Calculated properties

We ran DFT-r2SCAN on MnPd6Cu in Fm-3m and found that its magnetic moment per atom is 0.00 Bohr magnetons per atom.
When intermetallic Hf₂ZrAu₄Sn₄ in #121 is calculated with DFT-r2SCAN, the ratio of bulk to shear moduli (K/G) is 2.45, the longitudinal sound velocity vL is 3.90 km/s, the shear-wave speed cs is 2.00 km/s, the Debye-averaged speed of sound is 2.25 km/s, the Debye temperature θD is 231 K and the minimum lattice thermal conductivity is 0.53 W m⁻¹ K⁻¹.